| compound | symmetry | case | experiment | functional | remark | result |
|---|---|---|---|---|---|---|
| Co2PdSn4 | R-3m | +0.75% biaxial strain in the (0001) plane | - | DFT-PBEsol | - | near-Fermi-level density of states (DOS, window half-width ≈ 0.2 eV) 0.615 states/eV per atom; E_strained − E_unstrained 1.233 meV/atom; average in-plane stress (tensile positive) 1.362 GPa |
| PbO₂ | C2/m | uniaxial [010] strain of +2% | - | DFT-PBEsol | - | near-Fermi-level density of states (DOS, window half-width ≈ 0.2 eV) 0.169 states/eV per atom; E_strained − E_unstrained 2.665 meV/atom; applied uniaxial stress (σ > 0 for tension) 2.834 GPa |
| Al₂MoTi₃ | P4/mmm | - | - | DFT-HSE06 | - | near-Fermi-level density of states (DOS, window half-width ≈ 0.2 eV) 0.387 states/eV per atom |
| Co₄CuNb | F4̄3m | - | - | r2SCAN+rVV10 | - | near-Fermi-level density of states (DOS, window half-width ≈ 0.2 eV) 1.043 states/eV per atom; DOS spin polarization near E_F -53.97 %; max. atomic spin moment m_s 1.676 Bohr magnetons |
| Cu2HgSnSe3Te | Cm | -0.5% biaxial strain in the (010) plane | - | DFT (LDA) | - | near-Fermi-level density of states (DOS, window half-width ≈ 0.2 eV) 0.081 states/eV per atom; E_strained − E_unstrained 0.308 meV/atom; average in-plane stress (tensile positive) -0.432 GPa |
| Ta₂TiC₂ | Immm | - | - | DFT-r2SCAN | - | near-Fermi-level density of states (DOS, window half-width ≈ 0.2 eV) 0.431 states/eV per atom |
| V₂TaSi₆ | C222 | at the lattice parameters of TaNb₂Si₆ | - | TPSS | - | near-Fermi-level density of states (DOS, window half-width ≈ 0.2 eV) 0.503 states/eV per atom |
| GaHf₂N | R3m | 7.5 GPa | - | DFT (LDA) | - | near-Fermi-level density of states (DOS, window half-width ≈ 0.2 eV) 0.343 states/eV per atom; average Fermi velocity 5.059 10⁵ m/s |
| GaZnHfMg | Pmmm | (010) in-plane biaxial strain of +2.25%, no out-of-plane cell relaxation | - | DFT-HSE06 | - | near-Fermi-level density of states (DOS, window half-width ≈ 0.2 eV) 0.265 states/eV per atom; average Fermi velocity 7.471 10⁵ m/s; E_strained − E_unstrained 11.38 meV/atom; average in-plane stress (tensile positive) 4.365 GPa |
| YHfNi4Ga2 | P-6m2 | - | - | DFT-PBEsol | - | near-Fermi-level density of states (DOS, window half-width ≈ 0.2 eV) 0.648 states/eV per atom; Voigt–Reuss–Hill shear modulus 55.68 GPa; E_VRH 146.9 GPa; C11 236.2 GPa; C12 117.8 GPa; C13 86.31 GPa |
| Zn₂Ta | Immm | at the lattice parameters of TaPd₂ | - | r2SCAN+SOC | - | near-Fermi-level density of states (DOS, window half-width ≈ 0.2 eV) 0.897 states/eV per atom; average Fermi velocity 3.157 10⁵ m/s |
| rock salt ZrC | - | - | - | DFT (LDA) | - | near-Fermi-level density of states (DOS, window half-width ≈ 0.2 eV) 0.151 states/eV per atom; average Fermi velocity 5.583 10⁵ m/s |
| Mg2Y3Ag | P4/mmm | - | - | r2SCAN+D3(BJ)-ATM | - | near-Fermi-level density of states (DOS, window half-width ≈ 0.2 eV) 0.887 states/eV per atom |
| orthorhombic PtSi | Pnma | -1% uniaxial strain along [001] | - | DFT-PBEsol | - | near-Fermi-level density of states (DOS, window half-width ≈ 0.2 eV) 0.228 states/eV per atom; E_strained − E_unstrained 0.942 meV/atom; applied uniaxial stress (σ > 0 for tension) -2.075 GPa |
| SnZrHfC | P6̄m2 | - | - | DFT-HSE06 | - | near-Fermi-level density of states (DOS, window half-width ≈ 0.2 eV) 0.293 states/eV per atom |
| AgPdSc₂ | Fm3̄m | - | - | DFT-HSE06 | - | near-Fermi-level density of states (DOS, window half-width ≈ 0.2 eV) 0.534 states/eV per atom; average Fermi velocity 7.319 10⁵ m/s |
| VTaMo₂C₂ | Cm | - | - | DFT-PBEsol | - | near-Fermi-level density of states (DOS, window half-width ≈ 0.2 eV) 0.652 states/eV per atom; Voigt–Reuss–Hill shear modulus 67.33 GPa; E_VRH 185.8 GPa; orientationally averaged unscreened plasma frequency 4.473 eV; mean ρ_0 × λ over crystal directions 10.23 10⁻¹⁶ Ω m²; Poisson's ratio (Hill) 0.380 |
| RhVNb₂ | P4/mmm | - | - | DFT (LDA) | - | near-Fermi-level density of states (DOS, window half-width ≈ 0.2 eV) 0.910 states/eV per atom; average Fermi velocity 2.905 10⁵ m/s |
| SnGa₃Ba₂ | Pmm2 | - | - | vdW-DF-C09 | - | near-Fermi-level density of states (DOS, window half-width ≈ 0.2 eV) 0.485 states/eV per atom |
| WBaF₆ | Fm3̄m | - | - | MS-PBEl | doubtful: the average over energy may be far from the value at the Fermi level itself, and can even change the other way | near-Fermi-level density of states (DOS, window half-width ≈ 0.2 eV) 1.992 states/eV per atom |
| Sr2CuSi | Amm2 | - | - | PBEsol+SOC | - | near-Fermi-level density of states (DOS, window half-width ≈ 0.2 eV) 0.584 states/eV per atom; average Fermi velocity 3.505 10⁵ m/s |
| Pd₂ZrP₂ | P3̄m1 | - | - | DFT-HSE06 | - | near-Fermi-level density of states (DOS, window half-width ≈ 0.2 eV) 0.538 states/eV per atom |
| GaNi₂Mn | Fm3̄m | - | ordered moment = 2.27 μB (for Mn, 230 K, Mn on Mn site) | DFT-PBEsol | - | near-Fermi-level density of states (DOS, window half-width ≈ 0.2 eV) 0.682 states/eV per atom; average Fermi velocity 4.111 10⁵ m/s; DOS spin polarization near E_F -31.08 %; max. atomic spin moment m_s 3.275 Bohr magnetons |
| V6SnSb | Pm-3 | - | - | DFT-HSE06 | - | near-Fermi-level density of states (DOS, window half-width ≈ 0.2 eV) 0.454 states/eV per atom |
| CuIrSr₂ | R3m | - | - | optB88-vdW | - | near-Fermi-level density of states (DOS, window half-width ≈ 0.2 eV) 0.536 states/eV per atom; average Fermi velocity 2.480 10⁵ m/s |
| VS₂ | R3̄m | at the lattice parameters of TaS₂ | - | rVV10+SOC | - | near-Fermi-level density of states (DOS, window half-width ≈ 0.2 eV) 0.461 states/eV per atom; max. atomic spin moment m_s 1.082 Bohr magnetons; largest single-atom μ_orb (magnitude) 0.014 Bohr magnetons |
| Al₄MgSr | P6/mmm | - | - | DFT-PBEsol | - | near-Fermi-level density of states (DOS, window half-width ≈ 0.2 eV) 0.515 states/eV per atom |
| Sc₂CH₂ | P3̄m1 | - | - | r2SCAN+D3(BJ) | - | near-Fermi-level density of states (DOS, window half-width ≈ 0.2 eV) 0.114 states/eV per atom |
| Au₅Ca | P6/mmm | - | - | DFT-r2SCAN | - | near-Fermi-level density of states (DOS, window half-width ≈ 0.2 eV) 0.302 states/eV per atom; orientationally averaged unscreened plasma frequency 6.525 eV; intraband plasma energy for polarisation parallel to the basal plane 5.388 eV; Drude plasma energy ħω_p along the c axis 8.347 eV; mean ρ_0 × λ over crystal directions 12.58 10⁻¹⁶ Ω m²; ρλ perpendicular to the c-axis 17.33 10⁻¹⁶ Ω m² |
| Mn₃Nb₂V | P4/mmm | - | - | DFT-r2SCAN | - | near-Fermi-level density of states (DOS, window half-width ≈ 0.2 eV) 0.315 states/eV per atom |
| V₂Ta₂CN₃ | P3m1 | - | - | DFT-PBEsol | - | near-Fermi-level density of states (DOS, window half-width ≈ 0.2 eV) 0.423 states/eV per atom; Voigt–Reuss–Hill shear modulus 224.6 GPa; E_VRH 551.0 GPa; C11 610.8 GPa; C12 201.6 GPa; C13 141.2 GPa |
| AlGa₂N₂P | P3m1 | (112̄0)-plane biaxial strain: -2% | - | DFT-PBEsol | - | near-Fermi-level density of states (DOS, window half-width ≈ 0.2 eV) 0.088 states/eV per atom; orientationally averaged unscreened plasma frequency 2.054 eV; mean ρ_0 × λ over crystal directions 56.87 10⁻¹⁶ Ω m²; E_strained − E_unstrained 9.981 meV/atom; average in-plane stress (tensile positive) -5.926 GPa |